Crystal  Theory  Surface energy [J/m^2]  observed
(110)-oriented normal spinel magnesium aluminate surface  r²SCAN  2.06  MgAl2O4 (spinel, Fd-3m): mean surface energy = 1.8 J/m² (surface enthalpy, average over faces, derived indirectly, oxide melt solution calorimetry)